formula	space group	experiment	theory	result
Heusler VFe2Si	-	-	r2SCAN meta-GGA	ρ 7.10 g cm⁻³; energy above the lowest-energy combination of other phases -21 meV atom⁻¹; E_coh 5.03 eV/atom; DOS at the Fermi level 0.36 per eV per atom
WO2	P21	WO2 (P21/c): cohesive energy 6.71 eV per atom (heats of formation); WO2 (monoclinic, P21/c): density 10.8 g/cm³ (298 K)	r2SCAN meta-GGA	ρ 11.00 g cm⁻³; energy above the lowest-energy combination of other phases 5 meV atom⁻¹; E_coh 6.65 eV/atom
Pd6Cs3S8	Amm2	-	r2SCAN meta-GGA	ρ 4.46 g cm⁻³; energy above the lowest-energy combination of other phases 47 meV atom⁻¹; E_coh 3.71 eV/atom; DOS at the Fermi level 0.67 per eV per atom
PtLi2As2	P-3m1	-	r2SCAN meta-GGA	ρ 7.14 g cm⁻³; E_coh 3.44 eV/atom; DOS at the Fermi level 0.19 per eV per atom